Computed values

the reaction HCO* → CO* + H* on Ru(10-11) was studied in r2SCAN+rVV10//rev-vdW-DF2 (remark: the same calculation in rev-vdW-DF2 missed its lab check), where its intrinsic activation energy of the surface step, from the adsorbed reactant equals 0.48 eV.
the reaction Mo((CH3)3CN)2(N(CH3)2)2* → Mo(CH3C(CH2)(CH3)N)((CH3)3CN)(N(CH3)2)2* + H* on Mo(111) was studied in rev-vdW-DF2 (remark: this method missed its lab check), where its intrinsic activation energy of the surface step, from the adsorbed reactant equals 0.53 eV and its transition-state energy referenced to the vapour-phase reactant equals -4.24 eV.